DFT results

formula; space group; case; method; remark; result
reaction Mo(N(CH3)2)2* → Mo(CH3NCH2)(N(CH3)2)* + H* on Mo/N-terminated β-Mo2N(001); -; -; RPBE//rev-vdW-DF2; the barrier may be too low, as DFT didn't follow the whole path; activation energy (Ea) relative to the adsorbed reactant state 0.67 eV
bare C54-TiSi2(001); -; O atom (bonded to C, and to Si and Ti of the surface) of intact adsorbed CoCp(CO)2, coverage 0.64 per nm²; r2SCAN+rVV10; "the thin slab distorts; the surface is metastable, as it has a lower form; at best metastable, as a reacted form is lower; a bond of the surface opens"; "internuclear distance of the oxygen-carbon bond 1.49 Å; d(O–Si_surf) 1.78 Å; d(O–Ti_surf) 2.16 Å; height h above the top non-H atom of the adsorbate-free slab 1.3 Å"
CuAu-type NbIr; -; r2SCAN-optimized geometry; r2SCAN; the lattice has imaginary phonons at 295 K in one or more functionals; Fermi velocity averaged over the Fermi surface 7.50 ×10⁵ m/s
O vacancy with added 2 H near the interface of HfO2/SiO2 on Si0.75Ge0.25(001) strained to Si; -; 0.1 Å inside the amorphous SiO₂ layer, measured from interface 1 with the upper (001) face of Si₀.₇₅Ge₀.₂₅; HISS; "one site in one model; not checked against measurements"; "E_bind(2 H) referenced to free atoms, positive for binding, q = 0 for both initial and final states 4.80 eV; binding energy (positive if bound) relative to 2 free H atoms (Fermi level at the VBM of Si0.75Ge0.25) 4.80 eV; binding energy (positive if bound) relative to 2 free H atoms (Fermi level at mid-gap of Si0.75Ge0.25) 4.80 eV; binding energy (positive if bound) relative to 2 free H atoms (Fermi level at the CBM of Si0.75Ge0.25) 4.80 eV"
cobalt silicide CoSi₂; Fm3̄m, #225; (111) cleavage, fluorite structure; r2SCAN; "this method missed its lab check; leaves out plastic flow and lattice trapping"; "Griffith K_Ic for the least tough crack-front direction 0.89 MPa m^0.5; Griffith K_Ic for the toughest crack-front direction 0.90 MPa m^0.5"
gaseous Fe(CO)4(OH2)⁺; -; doublet, cation of: aquatetracarbonyliron; ωB97X-D3(BJ); -; "highest integrated spin density on one carbonyl ligand (Hirshfeld partitioning) 0.02; Hirshfeld spin population on the aqua ligand 0.02"
vacant O site with 2 hydrogen atoms introduced, located close to where amorphous Al₂O₃ meets the (001) face of bixbyite In₂O₃; -; z = 0.1 Å into amorphous Al₂O₃, with z = 0 at interface 1; r2SCAN; "one site in one model; a metastable level in HSE06; the same calculation in HSE06 missed its lab check"; ε(+1/0) relative to the valence band maximum of bixbyite In₂O₃ 0.46 eV
gaseous ZnCl(NSi2H6); -; name: chloro(disilylamido)zinc; ωB97M-V without VV10//ωB97X-D3(BJ); -; μ_tot 0.97 D
bare Ru(0001); -; gain peak (mostly the antisymmetric N-C stretch of CH3 bonded to N) in the infrared difference spectrum (after less before, reacting groups only, field normal to the surface, 20 cm-1 line width) of the step Hf(NMe2)4 → Hf(NMe2)3* + NMe2*, 1.0 nm² cell; r2SCAN+rVV10; "such values missed their lab check in r2SCAN+rVV10; the product may have lower forms"; harmonic vibrational wavenumber ν̃ 1170 cm^-1
AlCl₃* → AlCl₂* + Cl* on Al/Sc-terminated Al₃Sc(111); -; -; harmonic transition-state theory on RPBE//rev-vdW-DF2; -; "log10 of the forward rate coefficient in s⁻¹ at 200 °C 11.3; log10 of the forward rate coefficient in s⁻¹ at 300 °C 11.5; log10 of the forward rate coefficient in s⁻¹ at 400 °C 11.7; log₁₀(k_−1/s⁻¹), reverse step, per site with θ = 1 for each reacting adsorbate, T = 300 °C 9.4; log10 of the reactive uptake coefficient per gas-surface collision at T = 300 °C 0.0"
indium arsenide InAs; P6₃mc, #186; glide on (101̄0) with slip vector 1/3[1̄21̄0], slip plane in the smaller of the interplanar spacings, 1.24 Å; r2SCAN; not checked against measurements; "unstable SFE with both in-plane and out-of-plane relaxation 1367 mJ/m²; normalised shear displacement at the peak of the γ-line, relaxed laterally and along the normal 0.5"
otherwise hydrogen-covered 4H-SiC(112̄0); -; reaction H(g) + CH3* → CH2* + H2(g) (abstraction by a radical) at a surface Si atom, with an H-terminated C neighbour, 1.07 nm² supercell; r2SCAN+rVV10; -; "zero-point vibrational energy (ZPVE) correction to the adsorption energy of the reactant before it reacts 0.00 eV; zero-point energy correction to the reaction energy from the separated reactants to the separated products -0.09 eV"
H-covered Ge(001)-2×1, with its top layer of Si; -; "reaction H* + H* → H2(g) (recombinative desorption; both atoms leave one Si atom) with both atoms from the first of two neighbouring top atoms that aren't dimerised (SiH-H and SiH-H), 2.56 nm² cell"; rev-vdW-DF2//r2SCAN+rVV10; "r2SCAN+rVV10 missed its lab check on barriers; the saddle covers only part of the step"; "activation energy 1.86 eV; ΔE‡_rev (adsorbed products) 0.44 eV"
intermetallic ScNi₂In; Fm3̄m, #225; r2SCAN-optimized geometry; HSE06; -; "G/A (ballistic) across (001) 0.759 ×10¹⁵ S/m²; G/A (ballistic) across (110) 0.829 ×10¹⁵ S/m²; G/A (ballistic) across (111) 0.884 ×10¹⁵ S/m²"
reaction W(N(CH3)2)2* → W(CH3NCH2)(N(CH3)2)* + H* on Si-terminated tetragonal WSi2(112); -; -; optB88-vdW//rev-vdW-DF2; this method puts whole depositions too far uphill; ΔEr (each adsorbed species calculated separately) -0.30 eV
unimolecular decomposition of the free InClBr₂ cation to Cl + InBr₂⁺; -; -; ωB97M-V//ωB97X-D3(BJ); not checked against measurements; dissociation energy D_0 1.14 eV
2H-MoS₂; P6₃/mmc, #194; complex formed by Cl on the S site and a H interstitial (Cl_S–Hᵢ), 2H phase, experimental lattice parameters, 0 charge state, Cs symmetry; HSE06; -; H-Mo bond distance at the defect site 1.611 Å
a-MoO₃ with 4.1 OH/nm² (Mo native oxide model); -; reaction O-H* + butanal → O-(butanal·H)*, 1.46 nm² supercell; HSE06-D3(BJ)//r2SCAN+rVV10; "r2SCAN+rVV10 missed its lab check on barriers; from a constrained structure, not a true saddle; one patch of a glass that a learned potential made"; "activation energy from the adsorbed state 0.64 eV; TS energy relative to separated reactants -0.29 eV"
gas-phase ligand-exchange reaction IrF₆ + Al(C₂H₅)₃ → Ir(C₂H₅)F₅ + Al(C₂H₅)₂F; -; -; transition-state theory with Eckart tunneling on r2SCAN-D4//ωB97X-D3(BJ); "not checked against measurements; in ωB97M-V at 300 °C it's limited by collisions, so only an upper bound; overstated, as the saddle lies below the reactants; the pair may be trapped as a complex; strong spin-orbit coupling is left out"; "log10(k∞/cm³ molecule⁻¹ s⁻¹) at 100 °C -9.6; log10(k∞/cm³ molecule⁻¹ s⁻¹) at 200 °C -9.6; log10(k∞/cm³ molecule⁻¹ s⁻¹) at 300 °C -9.5; log10(k∞/cm³ molecule⁻¹ s⁻¹) at 400 °C -9.5"
gaseous VOBr3⁺; -; doublet, cation of: tribromooxovanadium; ωB97X-D3(BJ); -; "Hirshfeld charge on V 0.49 e; Hirshfeld charge on O -0.14 e; min. signed Hirshfeld charge on one Br atom 0.14 e; highest Hirshfeld charge on any Br atom 0.25 e; Hirshfeld spin on V -0.09; Hirshfeld spin on O 0.01"
loss of one H atom from adsorbed CH₃CHOH to the W(110) surface, leaving CH₃CHO* and H*; -; -; rev-vdW-DF2; -; "transition-state O–H bond length for the bond being broken 1.27 Å; abs(ν_imag) at the TS, rigid slab 1369 cm^-1; net atomic Bader charges summed over the adsorbate in the transition state -0.75 e; E_ZPE(TS) − E_ZPE(IS) -0.20 eV"
α-cristobalite SiO₂(101) surface with a single-silanol density of 4.9 nm⁻²; -; "reaction O-SiCl3* + H2O + H2O → O-SiCl2(OH)* + HCl + H2O (co-reactant's ligand exchange; following O-H* + SiCl4 → O-SiCl3* + HCl; the grafted Si is bonded to one O of the surface), 1.63 nm² surface cell"; transition-state theory on ωB97M-V//r2SCAN+rVV10 with a CCSD(T) cluster correction; "r2SCAN+rVV10 missed its lab check on barriers; a higher saddle may lie on the way; the products lie above the transition state"; "log10(k/s⁻¹) from the adsorbed state at 100 °C 2.5; log10(k/s⁻¹) from the adsorbed state at 200 °C 4.4; log10(k/s⁻¹) from the adsorbed state at 300 °C 5.7; log10(k/s⁻¹) from the adsorbed state at 400 °C 6.5"
gas-phase reaction SiH(CH₃)₃ + N₂H₄ → SiH(CH₃)₂(NHNH₂) + CH₄; -; -; CCSD(T)//ωB97X-D3(BJ); -; enthalpy of reaction at 298 K -59.1 kJ mol⁻¹
near-interfacial O_i defect in an a-HfO₂/a-In₃GaZn₂O₈ stack; -; 5.8 Å into the amorphous In3GaZn2O8 from interface 2, bonded to 1 O at charge +2, bonded to 1 Ga + 2 In + 1 Zn at charge -2; HSE06; "one site in one model; a metastable level; the glass itself may hold the carrier; the defect moves or rebonds away from this site; this method missed its lab check; includes rebonding"; total mass-weighted displacement, 0/-1 13.3 amu^½ Å
CF₃COOH on clean NiSi(010) (Pnma setting, b the shortest axis); -; adsorbed as the whole molecule, 0.89 per square nanometre; r2SCAN+rVV10; "the thin slab distorts; the surface is metastable, as it has a lower form; at best metastable, as a reacted form is lower in r2SCAN+rVV10"; "Bader charge on the adsorbate (net, positive for electron loss) -1.52 e; ΔΦ 0.13 eV"
Pd3B; Pnma; r2SCAN structure, axes c < a < b; r2SCAN + SOC + Boltzmann transport with a constant mean free path; the same calculation in r2SCAN missed its lab check; "ordinary Hall coefficient for B ∥ a and ωcτ ≪ 1 at 295 K (RH < 0 for electrons) 0.571 ×10⁻¹⁰ m³/C; ordinary low-field Hall coefficient RH for B ∥ b at 295 K (negative for electrons) 0.892 ×10⁻¹⁰ m³/C; low-field ordinary Hall coeff. (295 K, B ∥ c, n-type negative) -5.37 ×10⁻¹⁰ m³/C; orientationally averaged weak-field ordinary Hall coefficient at 295 K -1.30 ×10⁻¹⁰ m³/C"
a-Al₂O₃ with a surface fluorine concentration of 7.2 at./nm²; -; etch step HBr(g) → Br (on 1 Al) + H (on 1 O) (HBr splitting its H-Br bond, starting over Al and O), 1.11 nm² surface cell; rev-vdW-DF2//r2SCAN+rVV10; "not checked against measurements; a lower path may exist; a surface atom is also pulled from its site; one patch of a glass that a learned potential made; the surface is metastable, as it has a lower form"; "activation barrier relative to the adsorbed reactants 0.38 eV; barrier height relative to the separated reactants -0.23 eV"
amorphous In-Al-Zn oxide (In:Al:Zn = 3:1:2); -; -; r2SCAN; "a learned potential made the glass; not checked against measurements"; "fraction of O atoms with coordination number 2 0 %; fraction of O atoms with coordination number 3 38 %; fraction of O atoms with coordination number 4 61 %; fraction of O atoms with coordination number 5 1 %"
gaseous Ta(OEt)3; -; name: triethoxotantalum; ωB97M-V//ωB97X-D3(BJ); -; positive-ion energy change on relaxing from the neutral's geometry -0.15 eV
first transition state in the aqueous oxidation of the Ge-Si bond of GeH(GeH3)(SiH3)-SiH3 (a cluster model of SiGe) by HO2⁻; -; "3 further explicit waters, etchant at 1 mol/L, multistep oxidation; at this point: Si-O forms"; B3LYP-D4/C-PCM; -; "d(Ge–Si) for the bond to the leaving group 2.384 Å; unsigned wavenumber of the imaginary mode 47 cm^-1"
gas-phase reaction GaCl2(NEt2) → GaCl(NEt2) + Cl; -; -; PBE0-D3(BJ); not checked against measurements; "BDE_298 416.6 kJ mol⁻¹; reaction entropy change at 298 K, 1 bar 144 J/(mol K)"
gas-phase dissociative electron attachment e⁻ + BMe2Br → BMe2⁻ + Br; -; -; CCSD(T)//ωB97X-D3(BJ); not checked against measurements; 0 K thermochemical threshold energy 4.37 eV